Computed values

amorphous WO3 with 4.1 OH per nm² (a model of tungsten's native oxide), carrying the product of Mo(PhEt)2 → Mo(PhEt)* + PhEt, reaction Mo(PhEt)* + H2 → MoH(PhEt)* + H* (with that H on an atom that held the fragment), 1.46 nm² supercell, gas pressure 10 Pa
functional: transition-state theory on rev-vdW-DF2//r²SCAN+rVV10
remark: not checked against measurements; a higher saddle may lie on the way; a lower path may exist; a spin crossing wasn't calculated; one patch of a glass that a learned potential made; the precursor's own reaction is doubtful; with estimated vibrations
log10 of the rate constant of the reaction from the adsorbed state in s⁻¹ (250 °C): 5.0

a-HfO₂ (6.7 OH/nm²) bearing O-Ru(EtCp)* formed by O-H* + Ru(EtCp)(dmpd) → O-Ru(EtCp)* + Hdmpd, reaction Ru(EtCp)* + H2 → RuH(EtCp)* + H* (with that H on an atom that held the fragment), 1.19 nm² of surface per supercell
functional: r²SCAN+rVV10
remark: not checked against measurements; an approximate top, which may be no true saddle; one patch of a glass that a learned potential made; the reference surface relaxed to a lower form
transition-state energy (relative to the separated reactants): 0.41 eV

clean NiSi(010) facet (space group No. 62 in the Pnma setting, shortest lattice vector b), reaction Ru(dmbd)(CO)3 → Ru(dmbd)(CO)2* + CO* (Ru(dmbd)(CO)3 = tricarbonyl(2,3-dimethylbutadiene)ruthenium), 1.13 nm² supercell, gas pressure 10 Pa
functional: transition-state theory on r²SCAN+rVV10
remark: this method missed its lab check on sticking probabilities; a lower, reacted state exists; includes a rearrangement of the surface; the slab has a lower form
Arrhenius activation energy of the reaction from the adsorbed state (250 °C): 0.53 eV
log10 of the prefactor of the reaction from the adsorbed state in s⁻¹ (250 °C): 15.4
log10 of the rate constant of the reaction from the adsorbed state in s⁻¹ (250 °C): 10.3
log10 of the forward rate per site in s⁻¹, ignoring the reverse reaction (250 °C): 4.1

pristine W(110), reaction Hf(NMe2)4 → C8H23HfN4* + H* (by C-H scission; Hf(NMe2)4 = tetrakis(dimethylamido)hafnium) at a full inhibitor layer of (dimethylamino)dimethyl(3,3,3-trifluoropropyl)silane (bound by SiMe2(C2H4CF3)(NMe2) → SiC6H13NF3* + CH3*; 1.3 per nm²), less one molecule per cell,, 1.48 nm² of surface per supercell
functional: r²SCAN+rVV10
Bader charge of the reacting W atom at the transition state: 0.21 e
Bader charge of the reacting C atom at the transition state: 0.17 e
Bader charge of the reacting H atom at the transition state: -0.15 e

amorphous Si₃N₄ with surface densities of 4.3 NH₂ and 4.3 NH per nm², reaction N-H* + Hf(NMe2)4 → N-Hf(NMe2)3* + HNMe2 (Hf(NMe2)4 = tetrakis(dimethylamido)hafnium) at a full inhibitor layer of benzoic acid (bound by PhCOOH + NH2* → C7H5O2* + NH3; 4.3 per nm²), 1.16 nm² supercell, gas pressure 10 Pa
functional: transition-state theory on rev-vdW-DF2//r²SCAN+rVV10
remark: not checked against measurements; from a constrained structure, not a true saddle; its edge-sharing tetrahedra may be unusually reactive; one patch of a glass that a learned potential made; the final products' energy is unknown; the slab has a lower form; with estimated vibrations
log10 of the net rate per site in s⁻¹, ignoring competing reactions (150 °C): -98.4
log10 of the net rate per site in s⁻¹, ignoring competing reactions (250 °C): -80.9
log10 of the net rate per site in s⁻¹, ignoring competing reactions (350 °C): -68.9

θ-TaN(0001) slab with a complete layer of NH sitting where the next N atoms would be, reaction N-H* + MoO2Cl2 → N-MoOCl2(OH)*, 0.89 nm² supercell, gas pressure 10 Pa
functional: transition-state theory on r²SCAN+rVV10
remark: this method missed its lab check on sticking probabilities; a structure isn't fully relaxed; its electronic state is in doubt
log10 of the reverse rate constant in s⁻¹ (250 °C): -1.0

0.25 ML O(hcp)/Ru(0001) in the (2×2) phase, reaction Hf(NMe2)4 → Hf(NMe2)3* + NMe2* (Hf(NMe2)4 = tetrakis(dimethylamido)hafnium), 1.01 nm² of surface per supercell
functional: rev-vdW-DF2//r²SCAN+rVV10
remark: r2SCAN+rVV10 missed its lab check on barriers; an approximate top, which may be no true saddle; crowded by its periodic images; the saddle may be that of another motion
activation barrier (from the adsorbed state): 0.23 eV

α-cristobalite SiO2(101) with 4.9 Cl per nm², reaction MoCl5 → MoCl4(Cl)* + Cl* (in which the surface's Si-Cl bond parts, with what it took from the surface in brackets), 1.63 nm² cell, gas at 10 Pa
functional: transition-state theory on rev-vdW-DF2//r²SCAN+rVV10
remark: this method missed its lab check on sticking probabilities
Arrhenius activation energy of the reaction from the adsorbed state (250 °C): 1.32 eV
log10 of the rate constant of the reaction from the adsorbed state in s⁻¹ (250 °C): -1.0
log10 of the reverse rate constant in s⁻¹ (250 °C): -1.6
log10 of the forward rate per site in s⁻¹, ignoring the reverse reaction (250 °C): -11.8

Si₀.₅Ge₀.₅(100)(2×1) at 1 ML H coverage (one H on each dimer atom), reaction Si-H* + MoF6 → Si-F* + MoHF5, 1.22 nm² of surface per supercell
functional: HSE06-D3(BJ)//r²SCAN+rVV10
remark: r2SCAN+rVV10 missed its lab check on barriers; an electron probably moves on adsorption; its electronic state is in doubt; one random arrangement of the alloy; the path was followed in a higher electronic state
activation barrier (from the adsorbed state): 0.89 eV

OH-terminated amorphous Al₂O₃ (7.2 OH nm⁻²), MoO2Cl2 adsorbed on a full inhibitor layer of trimethoxy(phenyl)silane (bound by SiPh(OMe)3 + H* → SiC8H11O2* + CH4O; 1.8 per nm²), less one molecule per cell,, 1.11 nm² supercell, gas pressure 10 Pa
functional: transition-state theory on ωB97M-V//r²SCAN+rVV10
remark: not checked against measurements; one patch of a glass that a learned potential made; the slab has a lower form; with estimated vibrations
log10 of the equilibrium fractional coverage by the intact molecule, ignoring reactions (400 °C): -2.6

pristine Pt(111), MoCl5 adsorbed on a full inhibitor layer of butanal (bound by butanal → C4H7O* + ½ H2; 5.4 per nm²), 1.67 nm² of surface per supercell
functional: rev-vdW-DF2//r²SCAN+rVV10
remark: not checked against measurements; the adsorbed precursor is ionized, so this holds only at about one per cell; the reference layer relaxed to a lower form
molecular adsorption energy (negative if bound): -0.76 eV

amorphous MoO3 with 4.1 OH per nm² (a model of molybdenum's native oxide), reaction Ru(tmm)(CO)3 → Ru(tmm)(CO)2* + CO (Ru(tmm)(CO)3 = tricarbonyl(trimethylenemethane)ruthenium), 1.46 nm² cell
functional: HSE06-D3(BJ)//r²SCAN+rVV10
remark: not checked against measurements; its electronic state is in doubt; one patch of a glass that a learned potential made
reaction energy (from the separated reactants to the adsorbed products): 0.50 eV
reaction energy (from the separated reactants to the separated products): 0.68 eV

bare TiN(100), reaction [C2H5S]* + Ru(tmm)(CO)3 → [C2H5S]Ru(tmm)(CO)2* + CO (Ru(tmm)(CO)3 = tricarbonyl(trimethylenemethane)ruthenium) at a full inhibitor layer of diethyl disulfide (bound by Et2S2 → 2 C2H5S*; 2.8 per nm²), 1.78 nm² cell, gas at 10 Pa
functional: transition-state theory on rev-vdW-DF2//r²SCAN+rVV10
remark: not checked against measurements; a higher saddle may lie on the way; from a constrained structure, not a true saddle; its electronic state is in doubt; with estimated vibrations
Arrhenius activation energy of the reaction from the adsorbed state (250 °C): 2.63 eV
log10 of the rate constant of the reaction from the adsorbed state in s⁻¹ (250 °C): -14.0

4H-SiC(0001), with one OH on each top Si atom, reaction O-H* + Ru(dmbd)(CO)3 → O-Ru(CO)3(dmbd·H)* (Ru(dmbd)(CO)3 = tricarbonyl(2,3-dimethylbutadiene)ruthenium), 0.98 nm² cell
functional: ωB97M-V//r²SCAN+rVV10
remark: not checked against measurements; on the hexagonally stacked one of this polytype's two terraces
reaction energy (from the separated reactants to the adsorbed products): 0.66 eV

pristine Cu(111), reaction Ru(EtCp)2 → Ru(EtCp)* + EtCp* (Ru(EtCp)2 = bis(ethylcyclopentadienyl)ruthenium) at a full inhibitor layer of (dimethylamino)dimethyl(octyl)silane (bound by SiMe2(nOct)(NMe2) → SiC12H28N* + ½ H2; 1.3 per nm²), 1.48 nm² supercell, gas pressure 10 Pa
functional: transition-state theory on r²SCAN+rVV10
remark: not checked against measurements; a surface atom is drawn up, over an unknown barrier; from a constrained structure, not a true saddle; with estimated vibrations
log10 of the prefactor of the reaction from the adsorbed state in s⁻¹ (250 °C): 13.9
log10 of the rate constant of the reaction from the adsorbed state in s⁻¹ (250 °C): -21.5

hydroxylated hexagonal La2O3(0001), with 10.0 OH per nm², reaction O-H* + HfCl4 → O-HfCl3* + HCl, 1.20 nm² cell, gas at 10 Pa
functional: transition-state theory on rev-vdW-DF2//r²SCAN+rVV10
remark: this method missed its lab check on sticking probabilities; a higher saddle may lie on the way; includes a rearrangement of the surface; other bonds change too; the saddle may be that of another motion; the slab has a lower form; the surface has many forms, and lower ones may exist
log10 of the rate constant of the reaction from the adsorbed state in s⁻¹ (250 °C): 2.2